Calculated properties

- AgScCr2O8·2H2O in P-1, No. 2: r2SCAN average net Bader charge per Ag atom 0.84 e, average net Bader charge per Sc atom 2.19 e, average net Bader charge per Cr atom 2.20 e, average net Bader charge per O atom -1.01 e, average net Bader charge per H atom 0.66 e
- Hf3Ir6Si5 in Pmmn: r2SCAN average net Bader charge per Hf atom 1.86 e, average net Bader charge per Ir atom -1.61 e, average net Bader charge per Si atom 0.82 e
- Rb2AgU3Se8 in Cm: r²SCAN+rVV10 average net Bader charge per Rb atom 0.83 e, average net Bader charge per Ag atom 0.39 e, average net Bader charge per U atom 1.99 e, average net Bader charge per Se atom -1.00 e
- Zn7P10 in Fdd2, No. 43: r2SCAN average net Bader charge per Zn atom 0.66 e, average net Bader charge per P atom -0.47 e
- Cs2PtBr3Cl in Amm2: r²SCAN+rVV10 average net Bader charge per Cs atom 0.85 e, average net Bader charge per Pt atom 0.37 e, average net Bader charge per Br atom -0.49 e, average net Bader charge per Cl atom -0.59 e
- Zn4PdLa5 in P4/mmm, No. 123: r2SCAN average net Bader charge per La atom 1.18 e, average net Bader charge per Pd atom -1.48 e, average net Bader charge per Zn atom -1.10 e
- SrAu2GaSn in P4/nmm: r2SCAN average net Bader charge per Sr atom 1.46 e, average net Bader charge per Au atom -1.03 e, average net Bader charge per Ga atom 0.41 e, average net Bader charge per Sn atom 0.19 e
- Sc4CoCu2Al in R-3m: r2SCAN average net Bader charge per Sc atom 1.43 e, average net Bader charge per Co atom -1.81 e, average net Bader charge per Cu atom -1.40 e, average net Bader charge per Al atom -1.11 e
- RbLiZrS3 in P21/m: r2SCAN average net Bader charge per Rb atom 0.84 e, average net Bader charge per Li atom 0.86 e, average net Bader charge per Zr atom 2.22 e, average net Bader charge per S atom -1.31 e
- CaCuGe3 in C2/m: r2SCAN average net Bader charge per Ca atom 1.39 e, average net Bader charge per Cu atom -0.28 e, average net Bader charge per Ge atom -0.37 e
- Ni2LaSi in R-3m, No. 166: r2SCAN average net Bader charge per La atom 1.43 e, average net Bader charge per Ni atom -0.64 e, average net Bader charge per Si atom -0.15 e
- RhRuY2 in P4/mmm, No. 123: r2SCAN average net Bader charge per Y atom 1.56 e, average net Bader charge per Ru atom -1.54 e, average net Bader charge per Rh atom -1.57 e
- Pu2UK3S6 in C2/m, No. 12: r²SCAN+rVV10 average net Bader charge per K atom 0.80 e, average net Bader charge per U atom 1.99 e, average net Bader charge per Pu atom 1.77 e, average net Bader charge per S atom -1.32 e
- K2(HCO3)F·H2O in P21/m, No. 11: r2SCAN average net Bader charge per K atom 0.89 e, average net Bader charge per H atom 0.64 e, average net Bader charge per C atom 2.34 e, average net Bader charge per O atom -1.30 e, average net Bader charge per F atom -0.84 e
- C3H10ClN3S in P-1, No. 2: r²SCAN+rVV10 average net Bader charge per C atom 0.36 e, average net Bader charge per H atom 0.33 e, average net Bader charge per N atom -1.24 e, average net Bader charge per S atom 0.12 e, average net Bader charge per Cl atom -0.77 e
- GaZn5Ag6 in Cmmm, No. 65: r2SCAN average net Bader charge per Ag atom -0.30 e, average net Bader charge per Zn atom 0.31 e, average net Bader charge per Ga atom 0.23 e
- Ca3BiP in C2/m: r²SCAN+rVV10 average net Bader charge per Ca atom 1.38 e, average net Bader charge per Bi atom -2.05 e, average net Bader charge per P atom -2.08 e
- ordered Nb3In0.25Ga0.75 in Pmmm, No. 47: r2SCAN average net Bader charge per Nb atom 0.28 e, average net Bader charge per In atom -0.81 e, average net Bader charge per Ga atom -0.87 e
- Zn6AuTi2 in Cmmm, No. 65: r2SCAN average net Bader charge per Ti atom 1.32 e, average net Bader charge per Au atom -1.22 e, average net Bader charge per Zn atom -0.24 e
- BaMg2GeSi in I4mm: r2SCAN average net Bader charge per Ba atom 1.20 e, average net Bader charge per Mg atom 1.49 e, average net Bader charge per Ge atom -2.10 e, average net Bader charge per Si atom -2.08 e
- ordered Ba0.5Sr0.5Hg2 in P6/mmm, No. 191: r2SCAN average net Bader charge per Ba atom 1.31 e, average net Bader charge per Sr atom 1.41 e, average net Bader charge per Hg atom -0.68 e
- TaCa6O8 in Fm-3m, No. 225: r2SCAN average net Bader charge per Ca atom 1.51 e, average net Bader charge per Ta atom 2.69 e, average net Bader charge per O atom -1.47 e
- SrCa2N in R-3m: r²SCAN+rVV10 average net Bader charge per Sr atom -0.58 e, average net Bader charge per Ca atom 1.33 e, average net Bader charge per N atom -2.09 e
- Au3RuSc4 in P4/mmm, No. 123: r2SCAN average net Bader charge per Sc atom 1.61 e, average net Bader charge per Ru atom -1.69 e, average net Bader charge per Au atom -1.59 e
- BiSn2In2 in I4/mmm, No. 139: r²SCAN+rVV10 average net Bader charge per In atom 0.16 e, average net Bader charge per Sn atom -0.06 e, average net Bader charge per Bi atom -0.19 e
- Zn2Au8Mg in C2/m, No. 12: r2SCAN average net Bader charge per Mg atom 1.66 e, average net Bader charge per Au atom -0.38 e, average net Bader charge per Zn atom 0.67 e
- BaFe(AsO4)2 in C2/m: r²SCAN+U average net Bader charge per Ba atom 1.71 e, average net Bader charge per Fe atom 2.07 e, average net Bader charge per As atom 2.82 e, average net Bader charge per O atom -1.18 e
- perovskite-type RbNbO3 in Amm2: r2SCAN average net Bader charge per Rb atom 0.84 e, average net Bader charge per Nb atom 2.80 e, average net Bader charge per O atom -1.21 e
- C12H15ClN2OS in P-1, No. 2: r²SCAN+rVV10 average net Bader charge per C atom 0.24 e, average net Bader charge per H atom 0.07 e, average net Bader charge per O atom -1.12 e, average net Bader charge per N atom -1.32 e, average net Bader charge per S atom 0.04 e, average net Bader charge per Cl atom -0.28 e
- Zn3PtBa3 in C2/m, No. 12: r2SCAN average net Bader charge per Ba atom 1.08 e, average net Bader charge per Pt atom -1.44 e, average net Bader charge per Zn atom -0.60 e
- ErSeO3F in P21/c, No. 14: r2SCAN average net Bader charge per Er atom 2.32 e, average net Bader charge per Se atom 2.12 e, average net Bader charge per O atom -1.21 e, average net Bader charge per F atom -0.80 e
- PtRhSr2 in Amm2, No. 38: r2SCAN average net Bader charge per Sr atom 1.31 e, average net Bader charge per Rh atom -1.16 e, average net Bader charge per Pt atom -1.46 e